An O atom (bonded to 2 Ga and 1 Zn; 3.07 Å from the defect) at an O vacancy holding two H (charge +2; as one H on metal and a hydroxyl; the missing O was bonded to 1 Ga and 3 Zn; nearest metals Zn at 1.8 Å, Zn at 1.9 Å, Zn at 2.7 Å, Ga at 3.1 Å and In at 3.4 Å) in InGaZnO<sub>4</sub> (amorphous) was studied in HSE06 on r²SCAN geometries (remark: such values missed their lab check; a learned potential made the glass; the sign means little, as η is near 1), where its ¹⁷O quadrupolar coupling constant C_Q equals 4.70 MHz.